* RhBr₃ in C2/m, #12, atomically thin sheet, 3L: LDA EA 4.85 eV
* Ta₄Mo₃ in I4/mmm, #139, neutral v_Ta defect (8-fold site), 35-atom supercell: PBEsol DOS within ~0.4 eV of E_F 0.913 states/eV per atom